First-principles data

Within HSE06, a C_{Ge}-V_{Ge} pair in diamond-cubic Ge [Fd-3m] (at the measured lattice, charge -3, spin 1/2, about Cs symmetry, nucleus: Ge with 3 Ge at 2.50 to 2.51 Å, 4.12 Å from the atom with the most spin, mean of 2 alike) (remark: the isotropic part lacks core polarization) is found to have a principal ⁷³Ge hyperfine value (smallest in size) of -8.52 MHz, a principal ⁷³Ge hyperfine value (middle in size) of -8.67 MHz and a principal ⁷³Ge hyperfine value (largest in size) of -9.66 MHz.
Within HSE06, a F_{O}-Si_{Ge} pair in hexagonal GeO2 (charge 0, spin 1/2, about C1 symmetry, nucleus: Ge with 3 O at 1.77 to 1.78 Å, with the most spin) (remark: this charge is never the stable one; the isotropic part lacks core polarization) is found to have a principal ⁷³Ge hyperfine value (smallest in size) of -749 MHz, a principal ⁷³Ge hyperfine value (middle in size) of -750 MHz and a principal ⁷³Ge hyperfine value (largest in size) of -809 MHz.